Calculated properties

Sr2Ir in Fm-3m; DFT-r2SCAN; formation energy: -0.11 eV per atom
BeY3CrS7 in P63, neutral Cu interstitial, 24-atom cell, from the pure elements; DFT-r2SCAN (remark: not the ground state); formation energy: 0.81 eV
ZnN6 in C2, Fe substituting for Zn, 1 in 4; DFT-PBEsol; substitution energy: 1.39 eV
tetragonal Zr4MnRh3 in P4/mmm; MACE-MPA-0 (machine-learned potential); bulk modulus: 139 GPa
rhombohedral PdNiCu2 in R-3m; SevenNet-l3i5 (machine-learned potential); volume: 12.6 Å³ per atom
FrAgSnCl5F in P1; DFT-PBEsol; mean electronic relative permittivity: 2.868; long-wavelength refractive index (mean over directions): 1.693
VMo4Sn in Cmmm; DFT-r2SCAN; density of states within about 0.4 eV of the Fermi level: 0.862 states/eV per atom; energy of mixing from Mo5Sn and V5Sn in the Cmmm structure: -30.70 meV/atom
triclinic CsHIF7 in P-1; DFT-HSE06; formation energy: -1.94 eV per atom
La3Pt2Cu4 in C2/m; DFT-r2SCAN; theoretical band gap: 0.00 eV
orthorhombic Cs4AgI3 in Cmmm, Te_I (site 2 of 2), 1 in 12; PET-OMat-S (machine-learned potential); substitution energy: 1.77 eV
AuCu2Sn4, slab model of the (0001) surface, about 9 Å thick (on the ordered crystal's own axes), with Bi for the outermost Sn; WC; density of states within about 0.2 eV of the Fermi level: 0.493 states/eV per atom
monoclinic Ge2SnF8 in C2/m, two-dimensional (2D) nanosheet, 1 layer; optB88-vdW; hole mass (harmonic mean over directions): 2.978 m_e
Ba2CaReO6 in I4/m, Ta substituting for Re, 1 in 4; rMS-RPBEl; density of states within about 0.4 eV of the Fermi level: 0.362 states/eV per atom
monoclinic RbGaP in C2/m; DFT-HSE06; theoretical widest gap near the Fermi level: 1.033 eV; theoretical gap between filled and empty levels: 1.033 eV
orthorhombic CN(010) in Pnnm, 15.8 Å film; HSEsol (remark: doubtful); work function: 4.31 eV
monoclinic La2Cl5At in Pm, V_At^0, 32-atom cell; DFT-r2SCAN; net spin moment of the cell: 1 μB; largest spin moment on one atom: 0.188 μB